{"formula": "barium copper rhodium fluoride BaCu2RhF8", "sg": "C2/m, no. 12", "xc": "r²SCAN", "site moments (Cu) [μB]": 0.41}
{"formula": "C8H9NOS", "sg": "P-1, no. 2", "xc": "r²SCAN+rVV10", "elastic constant (C45) [GPa]": 1.5, "elastic constant (C46) [GPa]": -0.7, "elastic constant (C56) [GPa]": 0.3}